DFT results

| formula | symmetry | method | incompressibility [GPa] |
|---|---|---|---|
| Ag2 Au1 Pd1 | P-6m2 | PBEsol | 152 |